DFT results

compound & space group & system & functional & remark & magnetization M [μ_B/atom] & measured \\
\hline
Fe3O4 & Cmcm & external pressure of 5 GPa & PBEsol & not the ground state & 1.27 & Fe3O4 (magnetite, Fd-3m) at ambient pressure: saturation moment per atom 0.57 μB (approximate value) \\
Fe3CoPtNi & P4mm & - & r2SCAN & - & 1.99 & - \\
V2SnS6 & C2/m & magnetic moments reversed on every other (010) plane & LDA & - & 0.00 & - \\
V3Se4Te2 & P-6m2 & - & PBEsol+SOC & - & 0.29 & - \\
Gd3CdO & R-3m & uniaxial strain ∥ [0001]: -3% & PBEsol & - & 0.00 & - \\
InCu2AgCo2 & P3m1 & - & HSE06 & - & 0.63 & - \\
Co10VTa5 & Immm & - & HSE06 & - & 0.54 & - \\
Pt10Pd4CoFe & C2/m & - & PBEsol & - & 0.48 & - \\
CoAu7 & Fm-3m & - & WC & not the ground state & 0.23 & - \\
CrLiCs2F6 & P-3m1 & - & MS-B86bl & - & 0.30 & - \\
AmAs & R-3m & - & PBEsol+SOC & not the ground state & 0.00 & - \\
U3Si2B2 & I4/mmm & - & PBEsol+SOC & - & 0.11 & - \\
CuCoRuTi3 & I4/mmm & I4/mmm atomic arrangement with 100% mixed pairs & PBEsol & - & 0.07 & - \\
μ-Co7Nb6 & - & - & optB88-vdW & - & 0.10 & - \\
MnNaRbH6 & F-43m & fixed KNaMnH6 cell & rSCAN & - & 0.33 & - \\
Mn4V3Si & R-3m & uniaxial strain ∥ [1-100]: -1% & PBEsol & - & 0.11 & - \\
PuF3 & P6_3/m & - & PBEsol+SOC & - & 1.17 & - \\
MnCo2Ge & Fm-3m & - & HISS & - & 2.00 & saturation moment per atom 1.33 μB (bulk) \\
Bi2PrCd3 & P-3m1 & - & TASK & - & 0.46 & - \\
Ni4CoFe2 & Imm2 & - & HSE06 & - & 1.59 & - \\
FeZrH & Pmma & - & HISS & - & 0.33 & - \\
ZnAuNi2 & P4/mmm & external pressure of 5 GPa & HSE06 & doubtful: the cell isn't fully relaxed & 0.21 & - \\
RuCo4Ni5 & P3m1 & - & LDA & - & 0.87 & - \\
SnFe5 & P4/mmm & - & HSE06 & - & 2.47 & - \\